wurtzite GaN alloyed with Mg and Hf at 8.33% and 8.33% of the cation sites, respectively ((0001) film, 0% biaxial strain, one Ga₄₀Mg₄Hf₄N₄₈ SQS) was studied in DFT (LDA) (remark: the same calculation in HSE06 missed its lab check), where its calculated band gap Eg (counting any defect levels) equals 2.01 eV.
Within HSE06 on r2SCAN+rVV10 geometries, monoclinic (P21/c) HfO2 with Si on 6.25% of the cation sites (clamped to the polar phase's (111) plane at +3% biaxial strain, in its own lowest orientation, one quasi-random Hf30Si2O64 cell) (remark: not checked against measurements) is found to have a calculated band gap Eg (counting any defect levels) of 5.64 eV.
Be-substituted m-phase Hf₀.₅Zr₀.₅O₂ (P21/c) with a Be cation fraction of 3.12% and a compensating O-vacancy fraction of 1.56% (coherent with the (111) plane of the polar phase at +2% biaxial strain, in its own most stable orientation, one SQS supercell (Zr₁₆Hf₁₅BeO₆₃)) was studied in HSE06 on r2SCAN+rVV10 geometries (remark: not checked against measurements), where its calculated band gap Eg (counting any defect levels) equals 5.22 eV.
Within HSE06 on r2SCAN+rVV10 geometries, wurtzite Al0.67Sc0.33N with Y on 16.7% of the cation sites (stress-free, one quasi-random Al24Sc16Y8N48 cell) (remark: this method missed its lab check) is found to have a calculated band gap Eg (counting any defect levels) of 3.97 eV.
Within HSE06 on r2SCAN+rVV10 geometries, wurtzite AlN alloyed with Zn and Zr at 12.5% and 12.5% of the cation sites, respectively (no applied stress, one quasirandom Al₃₆Zn₆Zr₆N₄₈ supercell, single-domain homogeneous reversal by way of the h-BN-type structure) is found to have a calculated band gap Eg (at the transition state) of 2.11 eV.
rs-Al₀.₆₇Sc₀.₃₃N with 2.08 cation% Mg and 2.08 cation% Ti (zero stress, one Al₃₀Sc₁₆TiMgN₄₈ special quasirandom structure (SQS)) was studied in DFT-PBEsol (remark: the same calculation in HSE06 missed its lab check), where its calculated band gap Eg (counting any defect levels) equals 0.98 eV.
Within HSE06 on r2SCAN+rVV10 geometries, the 180° domain wall on (010) in polar orthorhombic (Pca21) ZrO₂ (with the tetragonal pattern reversed and the polar layers in register, which is locally Pbca, strained across the polar axis by 0% along a and -1.5% along b) (remark: not checked against measurements) is found to have a calculated band gap Eg (of a single domain, on the supercell's k-mesh) of 5.50 eV, a calculated band gap Eg (with the walls, on the supercell's k-mesh) of 5.45 eV, a valence band edge relative to the single-domain value of 0.00 eV and a conduction band edge energy referenced to the single-domain conduction band edge of -0.05 eV.
wz-AlN with a cation-site La concentration of 16.7% (zero stress, one Al₄₀La₈N₄₈ special quasirandom structure (SQS)) was studied in DFT-HSE06 (remark: this method missed its lab check), where its calculated band gap Eg (counting any defect levels) equals 3.63 eV.
m-HfO₂ (P21/c) (in-plane cell vectors of the polar phase's (101) plane scaled by +2% biaxial strain, own orientation of lowest energy) was studied in HSE06 on r2SCAN+rVV10 geometries (remark: not checked against measurements), where its calculated band gap Eg equals 6.04 eV.
tetragonal P42/nmc Hf₀.₅Zr₀.₅O₂ with Er substituting 6.25% of the cation sites and charge-compensating vacancies on 1.56% of the O sites (zero stress, one Hf₁₅Zr₁₅Er₂O₆₃ special quasirandom structure (SQS)) was studied in DFT-PBEsol (remark: not checked against measurements; 4f levels left out), where its calculated band gap Eg (counting any defect levels) equals 4.10 eV.
Within HSE06 on r2SCAN+rVV10 geometries, the 180° domain wall on (100) in polar orthorhombic (Pca21) Hf0.5Zr0.5O2 (with the tetragonal pattern kept and the polar layers shifted by half a cell, cations ordered in planes that alternate along c, at -2% biaxial strain across the polar axis) (remark: not checked against measurements) is found to have a calculated band gap Eg (of a single domain, on the supercell's k-mesh) of 5.64 eV, a calculated band gap Eg (with the walls, on the supercell's k-mesh) of 5.58 eV, a valence band edge relative to the single-domain value of 0.05 eV and a conduction band edge energy referenced to the single-domain conduction band edge of -0.01 eV.
layered hexagonal phase of AlN containing calcium at 16.7% and titanium at 16.7% of the cation sites, constrained to stay flat (zero stress, one Al₃₂Ca₈Ti₈N₄₈ special quasirandom structure (SQS)) was studied in r2SCAN+rVV10 (remark: the same calculation in HSE06 missed its lab check), where its calculated band gap Eg (counting any defect levels) equals 0.70 eV.
P42/nmc tetragonal Hf₀.₅Zr₀.₅O₂ containing 6.25% silicon on the metal sites (coherent with the (111) plane of the polar phase at +1% biaxial strain, in its own most stable orientation, one SQS supercell (Hf₁₅Zr₁₅Si₂O₆₄)) was studied in DFT (LDA) (remark: not checked against measurements; the tetragonal cell is distorted, and is tetragonal only on average), where its calculated band gap Eg (counting any defect levels) equals 4.20 eV.
orthorhombic antipolar ZrO₂ (space group No. 61, Pbca) containing lead on 6.25% of its cation sites and charge-balancing oxygen vacancies on 3.12% of its O sites (zero stress, one Zr₃₀Pb₂O₆₂ special quasirandom structure (SQS)) was studied in HSE06 on r2SCAN+rVV10 geometries (remark: not checked against measurements), where its calculated band gap Eg (counting any defect levels) equals 4.02 eV.
antipolar orthorhombic (Pbca) ZrO2 with Ga on 6.25% of the cation sites and Nb on 6.25% of the cation sites (stress-free, one quasi-random Zr28Ga2Nb2O64 cell) was studied in HSE06 on r2SCAN+rVV10 geometries (remark: not checked against measurements), where its calculated band gap Eg (counting any defect levels) equals 4.69 eV.
Within DD-PBE0 on r2SCAN+rVV10 geometries, an anatase cell of 16 TiO₂ units with scandium replacing 1 of the titanium atoms and 1 H in the interstices (unstressed, most stable arrangement identified, Pm space group) (remark: not checked against measurements) is found to have a calculated band gap Eg of 3.61 eV.
Within DFT-PBEsol, (In,Ta)-codoped ZrO₂ in the non-polar Pbcn phase, with In on 6.25% and Ta on 6.25% of cation sites (zero stress, one Zr₂₈In₂Ta₂O₆₄ special quasirandom structure (SQS)) (remark: not checked against measurements) is found to have a calculated band gap Eg (counting any defect levels) of 4.12 eV.
Within HSE06 on r2SCAN+rVV10 geometries, antipolar orthorhombic (Pbca) HfO2 with Al on 3.12% of the cation sites and F on 1.56% of the anion sites (stress-free, one quasi-random Hf31AlO63F cell) (remark: not checked against measurements) is found to have a calculated band gap Eg (counting any defect levels) of 5.97 eV.
Within HSE06 on r2SCAN+rVV10 geometries, Gd-doped layered hexagonal Al₀.₇₅Sc₀.₂₅N (16.7% of cation sites, layers held flat) (zero stress, one Al₂₈Sc₁₂Gd₈N₄₈ special quasirandom structure (SQS)) (remark: this method missed its lab check; 4f levels left out) is found to have a calculated band gap Eg (counting any defect levels) of 2.29 eV.
Within HSE06 on r2SCAN+rVV10 geometries, tetragonal P42/nmc HfO₂ with Y substituting 6.25% of the cation sites and charge-compensating vacancies on 1.56% of the O sites (coherent with the (001) plane of the polar phase at +2% biaxial strain, in its own most stable orientation, one SQS supercell (Hf₃₀Y₂O₆₃)) (remark: not checked against measurements; the tetragonal cell is distorted, and is tetragonal only on average) is found to have a calculated band gap Eg (counting any defect levels) of 6.03 eV.
cation–anion codoped Pca2₁ Hf₀.₅Zr₀.₅O₂ (Y on 6.25% of cation sites, F on 3.12% of anion sites) (zero stress, one Hf₁₅Zr₁₅Y₂O₆₂F₂ special quasirandom structure (SQS)) was studied in HSE06 on r2SCAN+rVV10 geometries (remark: not checked against measurements), where its calculated band gap Eg (counting any defect levels) equals 5.71 eV.
Within r2SCAN+rVV10, wurtzite AlN with O on 12.5% of the anion sites and compensating vacancies on 4.17% of the cation sites (stress-free, Al46N42O6 cell) (remark: the same calculation in HSE06 missed its lab check) is found to have a calculated band gap Eg (counting any defect levels) of 3.75 eV.
a perovskite (SrTiO₃)_4 cell with La occupying 2 of the Sr positions and 1 more left vacant (lowest arrangement found, stress-free, space group Amm2) was studied in DD-PBE0 on r2SCAN+rVV10 geometries (remark: not checked against measurements), where its calculated band gap Eg equals 3.62 eV.
Sr-substituted m-phase HfO₂ (P21/c) with a Sr cation fraction of 3.12% and a compensating O-vacancy fraction of 1.56% (coherent with the (001) plane of the polar phase at -1% biaxial strain, in its own most stable orientation, one SQS supercell (Hf₃₁SrO₆₃)) was studied in HSE06 on r2SCAN+rVV10 geometries (remark: not checked against measurements), where its calculated band gap Eg (counting any defect levels) equals 5.48 eV.